First-principles data

Within r2SCAN+rVV10, a 2-atom Nb cluster on hydroxylated α-Al$_{2}$O$_{3}$(0001), with 15.3 bridging OH per nm² (most stable flat-lying geometry) (remark: may include a change of the surface itself) is found to have a shortest Nb-Nb distance within the cluster of 2.11 Å, a shortest distance to a surface O atom of 2.27 Å, a net Bader charge on the cluster of 0.19 e, a net Hirshfeld spin moment on the cluster of 0.0 μB and an adhesion energy against the free cluster frozen in this shape (positive if bound) of 2.05 eV.